Computed values

NiPd₂ [#139], (001)-oriented surface, 10.9 Å thick film by MACE-MPA-0 (machine-learned potential) => surface energy per unit area 1.5 J/m^2
Al₆IrSi₂ [#189], (101̄0)-oriented surface, 5.8 Å thick film by DFT-HSE06 (remark: doubtful: it includes the strain energy of another functional's geometry) => surface energy per unit area 1.0 J/m^2
Ba2MgF6 [I4/mmm], (100) surface, 8.0 Å film by DFT-PBEsol => surface energy per unit area 0.5 J/m^2
Cu8Sn [I4/mmm], (110) surface, 11.0 Å film by SevenNet-l3i5 (machine-learned potential) => surface energy per unit area 1.6 J/m^2
Y₂SiS [#141], (110)-oriented surface, 9.9 Å thick film by DFT-r2SCAN => surface energy per unit area 1.5 J/m^2
ZnTlLiSe₂ [#12], (010)-oriented surface, 8.3 Å thick film by PET-MAD-S 1.6 (machine-learned potential) => surface energy per unit area 0.4 J/m^2
ScLaP [#139], (100)-oriented surface, 6.3 Å thick film by rev-vdW-DF2 (remark: doubtful: it includes the strain energy of another functional's geometry) => surface energy per unit area 1.2 J/m^2
AlAu₂Pd₃ [#65], (010)-oriented surface, 18.6 Å thick film by DFT (LDA) (remark: doubtful: it includes the strain energy of another functional's geometry) => surface energy per unit area 2.0 J/m^2